Calculated properties

sphalerite-type CdTe by GLLB-SC → electron effective mass 0.08 m_e; vs experiment: electron mass = 0.093 m_e (conduction band edge)
4H-SiC [P6_3mc, No. 186], biaxially strained by +3% in the (0001) plane, cell otherwise fixed by PBEsol+D3 → electron effective mass 0.33 m_e; vs experiment: unstrained SiC (4H, P63mc): electron mass = 0.36 m_e (conductivity)
tetragonal In2 S2 Te1 [I4_1md, No. 109] by optB86b-vdW → electron effective mass 0.22 m_e
monoclinic O8 Ti3 Zr1 [P2, No. 3] by PBEsol+U (remark: doubtful) → electron effective mass 3.64 m_e
orthorhombic O3 V1 Zn1 [Cmcm, No. 63] by vdW-DF → electron effective mass 1.58 m_e
monoclinic Bi1 Br8 Nb1 [C2/m, No. 12] by PBE+D3(BJ) (remark: doubtful) → electron effective mass 0.61 m_e
galena (PbS) [Fm-3m], +2.4% uniaxial strain along [001], other dimensions held by rev-vdW-DF2 → electron effective mass 0.15 m_e; vs experiment: PbS (Fm-3m): electron mass = 0.16 m_e (300 K, n-type, 1-17e17 cm-3, apparent Faraday mass assuming spherical energy surfaces, Faraday rotation)
tetragonal Cd1 Ga2 O4 [I-4, No. 82] by DFT-PBEsol → electron effective mass 0.26 m_e
ScNbO4 [Cmmm], +3.6% shear strain between [100] and [001] by DFT (r2SCAN) → electron effective mass 0.87 m_e
rhombohedral C2 Co1 Ni1 O6 [R-3, No. 148] by DFT-PBE → electron effective mass 3.13 m_e
SnGePCl, sheet, +2.25% biaxial strain in its plane by DFT-PBEsol (remark: doubtful: the k-points may have missed a band edge, or a crossing of bands) → electron effective mass 0.59 m_e
trigonal Cs4 Cu6 Te5 [P31m, No. 157] by DFT-PBE → electron effective mass 0.51 m_e
orthorhombic Hg1 Mg2 S1 Te3 Zn1 [Pmm2, No. 25], +1% (001) biaxial strain by DFT-PBEsol → electron effective mass 0.11 m_e
NaAgGeS3 [P21] by r2SCAN+D3(BJ) → electron effective mass 0.32 m_e
orthorhombic Mg1 O3 Ti1 [Imma, No. 74] by DFT (LDA) (remark: doubtful) → electron effective mass 0.82 m_e
tetragonal Ge1 O4 Zr1 [P-4m2, No. 115] by DFT-PBEsol → electron effective mass 0.26 m_e